Simulation summary

[r²SCAN+rVV10] beryllium and hafnium co-doped AlN, hexagonal BN-like polymorph with planarity enforced, 8.33% and 8.33% of cation sites respectively, no applied stress, one SQS realization with cell contents Al40Be4Hf4N48: cell volume per cation = 19.94 Å^3, ratio of lattice constants c/a = 1.283
[HSE06 ΔSCF on r²SCAN+rVV10 geometries] pristine AlN (10-10) facet, C atom (in C5H2F5O2; bonded to O and 2 C, and to N of the surface) of reacted hexafluoroacetylacetone (enol) (split into C5H2F5O2 (on Al and N) and F (on Al)), coverage 1.08 × 10¹⁴ cm⁻² (remark: its lab check passed, but had no case like this; other products may be lower): C 1s binding energy (referenced to the vacuum level of the adsorbate-free surface, calibrated to one measured line) = 293.13 eV
[rev-vdW-DF2] the reaction CH3C(C)NH* → CH3CNH* + C* on Pt(111): breaking C–C bond length in the transition state = 1.97 angstrom, rigid-slab imaginary frequency at the first-order saddle point, given as a positive number = 417 1/cm, net Bader charge of the adsorbate at the transition state = -0.22 e, ΔE_ZPE‡ for the forward reaction = -0.07 eV
[r²SCAN+rVV10] ZnF2(110), reaction Zn(N2H4)* + N2H4(g) → Zn(N2H4)2* at a top Zn atom (originally bonded to 5 F), A = 1.65 nm² per surface cell (remark: not checked against measurements; a state may be metastable): ligand uptake energy (negative = exothermic) = -0.77 eV
[r²SCAN molecular dynamics] GaP (space group F-43m, #216), P PKA, primary knock-on atom with 4 bonds to gallium, 0 K simulation cell of 144 atoms, launched roughly 3° off [-1-1-1] and 3° from head-on toward a bonded neighbor, launch line passing 0.1 Å from the gallium atom 2.4 Å ahead (remark: not checked against measurements; the pseudopotentials are a few % off in the closest collision): TDE for any surviving defect = 13.7 eV, threshold displacement energy for Frenkel pair formation (not necessarily involving the struck atom) = 13.7 eV
[HISS] anatase TiO2, V_Ti center, spin magnetic moments of 1 and 0 μB in charge states -3 and -4, respectively (remark: one charge is never the lowest (negative U); the host also self-traps holes; such barriers missed their lab check, and real ones can be far lower): Marcus-theory energy barrier to hole capture, initial charge -4 = 0.00 eV
[HSE06] zinc blende SiGe, Mn_Si center, an ordered alloy, charge -2, spin 5/2, about Td symmetry, nucleus: Mn with 4 Ge at 2.46 Å, part of the defect and with the most spin (remark: transition-metal guests' couplings missed their lab check; the orbital term is left out, and may be large): isotropic part of the manganese-55 hyperfine interaction = -50.2 MHz, dipolar part T of the ⁵⁵Mn hyperfine interaction (A∥ = a_iso + 2T) = 0.00 MHz
[HSE06] hexagonal La2O3 (space group P-3m1, #164), Al_La–N_O, charge 0, spin 1/2, on the O site with 6 La at a mean 2.73 Å, about Cs symmetry, nucleus: La with 6 O at 2.39 to 2.74 Å and 1 N at 2.43 Å, 2.43 Å from the atom with the most spin (remark: this charge is never the stable one): local spin population from Voronoi analysis = 0.057 electrons, PAW-sphere s spin population of the atom = 0.006 electrons, p contribution to the site's PAW-sphere spin magnetisation = 0.024 electrons, d-projected spin magnetization within the atom's PAW sphere = 0.018 electrons, f-projected spin magnetization within the atom's PAW sphere = 0.011 electrons
[r²SCAN molecular dynamics] SiC (space group P63mc, #186), Si PKA, 4H, one of the inequivalent sites, 4 bonds to C, 192-atom cell, T = 0 K, recoil ~3° off [000-1], 68° off the vector to a bonded neighbor, impact parameter b = 0.2 Å for C lying 3.1 Å ahead: max. PKA displacement (E_PKA = 35.7 eV) = 2.16 angstrom, max. PKA displacement (E_PKA = 39.1 eV) = 2.24 angstrom, max. PKA displacement (E_PKA = 42.8 eV) = 2.31 angstrom, max. PKA displacement (E_PKA = 51.4 eV) = 2.47 angstrom, max. PKA displacement (E_PKA = 61.6 eV) = 2.64 angstrom, max. PKA displacement (E_PKA = 74 eV) = 2.83 angstrom
[r²SCAN] amorphous InGaZnO_x (In/Ga/Zn molar ratio 4/1/1), O atom (bonded to 3 In and 1 Ga; 3.92 Å from the defect) at an O vacancy with one H 4.1 Å away (charge -1; as H on metal; the missing O was bonded to 3 In and 1 Ga; the metals nearest to the vacant site are In at 1.6 Å, In at 1.7 Å, In at 2.5 Å, In at 3.3 Å and In at 3.4 Å) (remark: not checked against measurements; a learned potential made the glass; it may ionize in a larger cell; metals trap two of the electrons, and in HSE06 such forms are almost never as stable as charge +1; without the cell's charged background, about 0.2 eV higher per unit of positive charge; with the core hole its sign may differ): O 1s binding energy shift in the initial-state approximation, relative to the O mean in the pristine film = 0.21 eV, initial-state O 1s core-level binding energy shift relative to the same atom in the defect-free structure = 0.16 eV
[r²SCAN with semicore states] amorphous In-Ga oxide (In:Ga = 1:1), Ga atom (bonded to 4 O at 1.86 to 1.89 Å) (the higher in coupling of 2 such), defect-free, quenched sample 5 (remark: such values missed their lab check; a learned potential made the glass): quadrupole interaction constant C_Q of the ⁷¹Ga nucleus = -12.4 MHz
[LDA on r²SCAN+rVV10 geometries] a free-standing (101) film of 6 cation layers cut from tetragonal (P42/nmc) ZrO2, indexed on a 3.6 × 3.6 × 5.2 Å cell, with 2 H2O taken up on each face, doped with 1 Ge for Zr per 45 Å² cell, dopants in the second cation layer (remark: not checked against measurements; sensitive to the arrangement of H): Δ(E_vac,near − E_vac,far) on doping (faces near to and far from the dopants) = 0.24 eV
[RPBE on rescaled r²SCAN geometries] TiAl (space group P4/mmm), free-standing 1.27 nm diameter [001] nanowire, indices of the four-atom cell, 32 atoms per repeat, as Al16Ti16, 300 K, current along the wire (remark: not checked against measurements): ballistic conductance Gb with EF shifted by -0.2 eV = 7.52 G₀, ballistic conductance Gb with EF shifted by -0.1 eV = 8.40 G₀, ballistic conductance Gb with EF shifted by +0.1 eV = 6.89 G₀, ballistic conductance Gb with EF shifted by +0.2 eV = 7.40 G₀
[r²SCAN with HSE06 band edges] rhombohedral perovskite LaAlO3, Zr_La center (remark: less sure for a partly filled d or f shell; r2SCAN misplaces the host's 4f levels; the host's gap may be too narrow; this method missed its lab check): trap level Et − Ev (+/0) = 4.45 eV, trap depth Ec − Et (+/0) = 0.87 eV
[optB88-vdW//rev-vdW-DF2] the reaction Ru(OH)* → Ru* + OH* on Al/Ru-terminated RuAl(110) (remark: this method puts whole depositions too far uphill): reaction energy relative to isolated adsorbed species, without coadsorbate interactions = 0.01 eV
[transition-state theory on HSE06-D3(BJ)//r²SCAN+rVV10] β-Si3N4(0001) with 6.0 NH2 and 6.0 NH per nm², reaction Ga-N-H* + AlMe3 → Ga-N-AlMe2* + CH4 (next cycle's ligand exchange; following N-H* + GaMe3 → N-GaMe2* + CH4 and then N-GaMe2* + NH3 → N-GaMe(NH2)* + CH4 and then N-GaMe(NH2)* + NH3 → N-Ga(NH2)2* + CH4; the grafted Ga is bonded to one N and one NH2 of the surface), 1.50 nm² cell (remark: r2SCAN+rVV10 missed its lab check on barriers): decadic logarithm of the rate of passage over the barrier (s⁻¹ per empty site) starting from gas at 1 Torr and 400 °C = 2.6, log10 k for the surface reaction of the adsorbed reactant (k in s⁻¹, 100 °C) = -6.0, log10 k for the surface reaction of the adsorbed reactant (k in s⁻¹, 200 °C) = -1.9, log10 k for the surface reaction of the adsorbed reactant (k in s⁻¹, 300 °C) = 0.9, log10 k for the surface reaction of the adsorbed reactant (k in s⁻¹, 400 °C) = 2.8